DFT results

* monoclinic MnVNP [Cc], +1.6% biaxial strain in the (001) plane: DFT (PBEsol) energy relative to the unstrained cell 3.702 meV/atom, mean in-plane stress, positive in tension 3.572 GPa
* tetragonal Ba3HfSn2O9 [P4/mmm], -3% biaxial strain in the (001) plane, other dimensions held: DFT (r2SCAN) energy relative to the unstrained cell 36.90 meV/atom, mean in-plane stress, positive in tension -14.53 GPa
* tetragonal Sr2TiRuO6 [P4/mmm], +1.6% biaxial strain in the (001) plane: PET-OMat-S (machine-learned potential) energy relative to the unstrained cell 6.061 meV/atom, mean in-plane stress, positive in tension 4.771 GPa
* trigonal Co3Al [P-3m1], -1% uniaxial strain along [11-20]: MACE-MPA-0 (machine-learned potential) energy relative to the unstrained cell 0.795 meV/atom, uniaxial stress, positive in tension -2.211 GPa
* Sn5Ge11 [Pm], -0.8% biaxial strain in the (001) plane: DFT (PBEsol) energy relative to the unstrained cell 1.529 meV/atom, mean in-plane stress, positive in tension -1.015 GPa
* rhombohedral Bi2Te3 [R-3m], +2% biaxial strain in the (0001) plane, other dimensions held: PBE+D3(BJ) energy relative to the unstrained cell 7.434 meV/atom, mean in-plane stress, positive in tension 1.699 GPa
* tetragonal La2Ag4TlCd [P4/mmm], +5.4% shear strain between [001] and [110]: PET-MAD-S 1.6 (machine-learned potential) energy relative to the unstrained cell 2.808 meV/atom, shear stress 0.714 GPa
* PbSn4Se5 [I4/mmm], +2.4% uniaxial strain along [100]: DFT (PBE) energy relative to the unstrained cell 2.533 meV/atom, uniaxial stress, positive in tension 1.157 GPa